Simulation summary

| compound | space group | system | theory | remark | core energy (core radius b, mean of the Al and Sb cores) [eV/Å] | line energy (core, elastic and stacking fault parts, mean of the Al and Sb cores) [eV/Å] |
|---|---|---|---|---|---|---|
| AlSb | F-43m, No. 216 | positive Frank partial dislocation, (111) stacking fault bounded by 1/3⟨111⟩ partials running along ⟨110⟩, minimum-energy core found, arrayed dipoles with a core-to-core spacing of 23 Å | DFT (r2SCAN) | not checked against measurements; a split core, whose energy depends on the cell | 0.632 | 0.825 |